Task: estimate the HLE17 result for a neutral arsenic vacancy defect (VAs) (site 3 of 4) in Ga$_3$PAs$_2$ in #6 (24-atom cell).
Answer: computed energy gap between occupied and unoccupied states 0.000 eV

Q: What does r2SCAN-L give for a neutral lanthanum vacancy defect (VLa) in LaRuIn$_5$ in #123 (28-atom cell)?
A: The density of states within about 0.4 eV of the Fermi energy is 0.555 states/eV per atom.

Q: What does DFT-r2SCAN give for a substitutional beryllium impurity at the ruthenium site (BeRu) in CsCl-type ruthenium aluminide (1 in 16)?
A: The unit-cell edge length a is 2.978 Å, the ⟨d⟩ from the doped site to its 8 NNs is 2.629 Å and the relative change in volume per atom is -0.423 %.

Q: What does r2SCAN+D3(BJ) give for the (100) surface of SrO3 in Aea2 (11.7 Å film)?
A: The electron affinity (EA) is 1.44 eV.